Calculated properties

[r²SCAN+rVV10 on rev-vdW-DF2 geometries] bare hex-La2O3(0001), ordered monolayer of the sulfonic acid C6H6O3S (R-SO3H → RSO3* + H*, R = phenyl, H* on a surface anion), 2.99 molecules per square nanometre, with 2 in the computational cell (remark: not checked against measurements; includes a rearrangement of the surface): average reaction energy per adsorbate (uncoated surface and gas as reference, negative = favourable) = -3.10 eV
[rev-vdW-DF2] reaction Rh(C2H4)2(acac)* + O* → Rh(C2H4)2* + CH3C(O)2CHC(CH3)O* on Rh(211) precovered with 7.9 O per nm², 1.78 nm² cell, acac: acetylacetonate (remark: this method missed its lab check on clean surfaces' barriers; the barrier may be too high, as the path starts above the reactants' lowest state; only an estimate, as no saddle converged; it binds differently on the clean surface; the clean surface's cell may differ in width; the clean surface's value is doubtful): ΔEa,app (covered − clean), with gas-phase reference states = 4.32 eV
[r²SCAN+rVV10] bare Cu(100), reaction H2 → H* + H* (dissociative adsorption), 1.01 nm² cell (remark: this method missed its lab check on barriers): transition-state energy relative to the adsorbed state = 0.32 eV, ETS − E(separated reactants) = 0.23 eV, reverse barrier height Eb,rev = 0.88 eV, overall activation energy, largest rise from any state to a later one = 0.32 eV
[r²SCAN] monoclinic (P21/c) HfO2 with Si on 3.12% of the cation sites and Ce on 3.12% of the cation sites, stress-free, one quasi-random Hf30SiCeO64 cell (remark: not checked against measurements): shortest pseudocubic lattice parameter = 5.120 angstrom, length of the middle pseudocubic axis = 5.153 angstrom, pseudocubic long-axis length = 5.339 angstrom